Task: estimate the rev-vdW-DF2 result for a nanosheet of Pt₄S₃Se₅ (remark: doubtful).
Answer: electron affinity 4.3 eV

Task: estimate the LDA result for a (112̄0)-oriented surface of SrGe₂ (space group R3̄m, #166) (d_slab = 8.2 Å).
Answer: electron affinity 3.4 eV